1. kesterite SnBeCu2Se4, (110) facet, top layer half a plane of Se, then Se and CuSn, from the bulk band edges: HSE06 E_vac − E_CBM 4.44 eV
2. CuZrSiAs [P4/nmm], barium dissolved at low concentration: r2SCAN (remark: it replaces Zr; with a chemical potential of -2.41 eV for the replaced atom) enthalpy of solution from the pure element 1.33 eV
3. lanthanum fluoride molybdate [C2/m], (110) facet, top layer F, then O: r2SCAN displacement of surface fluorine atoms away from the middle of the slab 0.32 Å
4. NiWxMo1−xO4 (x = 0.125) [P2/c], substitutionally disordered alloy: r2SCAN+U average magnitude of the local Ni spin moment (atomic spheres) 1.69 Bohr magnetons
5. Sn2Zn2AsP3 [C2], Ni_Sn: r2SCAN with HSE06 band edges (remark: further charges may be stable) zero-phonon energy for hole capture at a centre of charge -2 0.98 eV, reorganisation energy λ for hole capture by a centre of charge -2 0.14 eV, average phonon energy ⟨ħω⟩ for hole trapping at a defect of charge -2 24 meV, S (Huang–Rhys, lower bound) for h⁺ capture at q = -2 5.9, classical barrier height E_b for nonradiative h⁺ capture at q = -2 1.21 eV, E_em (radiative h⁺ capture, initial charge -2) 0.83 eV
6. Ti2In2N [R-3m]: r2SCAN ΔH_f -0.93 eV/atom
7. pyrochlore yttrium digermanate, Zr_Y: r2SCAN with HSE06 band edges (remark: further charges may be stable) unpaired electron number in the q = +1 state 0.00, unpaired electron number in the q = 0 state 1
8. C-type dysprosium(III) oxide, Al_Dy, site 8a at 0 0 0: r2SCAN with HSE06 band edges (remark: further charges may be stable) N_unpaired (excluding 4f, q = +3) 1, N_unpaired (excluding 4f, q = +1) 1, N_unpaired (excluding 4f, q = 0) 0.00
9. thulium pentaphosphide [P2_1/m], (010) facet, top layer half a plane of TmP, then P, from the bulk band edges: r2SCAN (remark: 4f levels left out) VBM depth below vacuum 4.90 eV
10. Zr2Pd2GaBi intermetallic [I-42d], (101) facet, top layer ZrBi, then Pd and ZrGa, from the bulk band edges: HSE06 E_vac − E_CBM 3.58 eV
11. barium aluminum niobate [Fm-3m], K_Ba: r2SCAN with HSE06 band edges unpaired electron number in the q = +1 state 0.00, unpaired electron number in the q = 0 state 1, unpaired electron number in the q = -1 state 0.00
12. yavapaiite-type SrGeP2O8 [C2/m], (100) facet, top layer O, then O and P, from the bulk band edges: HSE06 VBM depth below vacuum 10.42 eV